Simulation summary

r2SCAN meta-GGA predicts that a Ga$_\text{Al}$ center in trigonal In-Al compound InAl$_2$ (P$\bar{3}$m1) (1 in every 18 substituted) has an electronic density of states near the Fermi level (within about 0.4 eV) of 0.394 states/eV per atom.